First-principles data

r²SCAN+rVV10//rev-vdW-DF2 predicts that the reaction 1/2 [RhCl(PF3)2]2(g) + 1/6 SiH4(g) → Rh(s) + 2 PF3(g) + 1/6 SiCl2(g) + 2/3 HCl(g) (remark: this method missed its lab check, putting depositions too far uphill) has an electronic reaction energy of 1.64 eV, a reaction free energy with each gas at 1 bar (200 °C) of -0.15 eV, a reaction free energy with each gas at 1 bar (300 °C) of -0.49 eV and a reaction free energy with each gas at 1 bar (400 °C) of -0.82 eV.

optB88-vdW//rev-vdW-DF2 predicts that the reaction 3 Mo(CO)6(g) + SiH3CH3(g) → Mo3Si(s) + 18 CO(g) + H2(g) + CH4(g) (remark: this method missed its lab check, putting depositions too far uphill) has an electronic reaction energy of 13.76 eV, a reaction free energy with each gas at 1 bar (200 °C) of 2.08 eV, a reaction free energy with each gas at 1 bar (300 °C) of -0.15 eV and a reaction free energy with each gas at 1 bar (400 °C) of -2.34 eV.